Within r²SCAN, cubic Mg<sub>3</sub>Ga (space group #221) is found to have a volume of 20.0 Å³/atom.
The (100) surface of Cu2ZnSiSe2S2 (space group C2) was studied in r2SCAN+rVV10 (remark: may be polar), where its surface energy equals 1.29 J/m2.
monoclinic Ni<sub>2</sub>Co<sub>3</sub>O<sub>8</sub> (space group #12) was studied in r²SCAN, where its transmittance of daylight through a film 10 nm thick equals 43 %, its plasmonic quality −ε1/ε2 at 633 nm equals 0.00, its reflectance at 633 nm equals 32 %, its contrast of the reflectance between polarisations at 633 nm equals 11 points, its mean ε2 of the transitions between bands from 800 to 2500 nm equals 12.1 and its mean absorption of a small sphere in water from 700 to 1350 nm equals 6.7 μm² per μm³.
triclinic Al<sub>11</sub>O<sub>15</sub>N (space group #1) was studied in HSE06, where its computed band gap equals 5.96 eV.
Within r2SCAN0, tetragonal Ag<sub>2</sub>TeF<sub>6</sub> (space group #136) (remark: without LO-TO splitting) is found to have a top optical phonon of 529 cm-1.
Within r2SCAN+rVV10, monoclinic Pd<sub>3</sub>Bi<sub>2</sub>Se<sub>2</sub> (space group #12) (spin polarization neglected) is found to have a bulk modulus of 67 GPa.
hexagonal Ba<sub>3</sub>Zn<sub>2</sub>Ga<sub>4</sub> (space group #187) was studied in r2SCAN+rVV10, where its net moment equals 0.02 μB/atom.
Tl<sub>2</sub>Ru<sub>2</sub>O<sub>7</sub> pyrochlore was studied in r²SCAN (remark: the magnetic order is undecided), where its largest atomic moment equals 1.11 μB and its magnetisation equals 0.00 T.
Within r2SCANh, Ti3Sn7O20 (space group Cmmm) is found to have a volume of 11.5 Å³/atom.
orthorhombic Ru<sub>2</sub>SiB<sub>2</sub> (space group #65) was studied in r²SCAN, where its computed band gap equals 0.00 eV.
tetragonal AgHg<sub>2</sub>AlS<sub>4</sub> (space group #82) was studied in perturbation theory (r2SCAN), where its electronic permittivity, as AMSET was given it equals 7.1.
Within r²SCAN, trigonal Sc<sub>3</sub>Ti<sub>2</sub>N<sub>4</sub> (space group #164) (wavelength: 500, thickness: 10) is found to have a contrast of the reflectance between polarisations at 500 nm of 31 points.